First-principles data

| crystal | symmetry | experimental value | functional | result |
|---|---|---|---|---|
| LiGaSe2 | Pna21 | density 4.24 g/cm³ (single crystal, calculated from X-ray cell) | r2SCAN+rVV10 | density 4.22 g/cc; signed distance to the hull of all other phases (positive above) -73 meV atom⁻¹; cohesive energy per atom 3.55 eV atom⁻¹ |
| Ge₄Sb₂Te₇ | R3̄m, rhombohedral | density 6.408 g/cm³ (trigonal, calculated from lattice parameters) | r2SCAN+D4 | density 6.31 g/cc; signed distance to the hull of all other phases (positive above) 36 meV atom⁻¹ |
| Cu₂ZnSiTe₄ | I4̄, tetragonal | Cu2ZnSiTe4 (stannite, I-42m): density 5.77 g/cm³ (300 K, X-ray) | r2SCAN+rVV10 | density 5.78 g/cc; signed distance to the hull of all other phases (positive above) 8 meV atom⁻¹; cohesive energy per atom 3.29 eV atom⁻¹ |
| BaAgInSn₂ | I4̄m2, tetragonal | - | r2SCAN | density 6.82 g/cc; signed distance to the hull of all other phases (positive above) 36 meV atom⁻¹; cohesive energy per atom 3.18 eV atom⁻¹; DOS at EF 0.20 per eV per atom |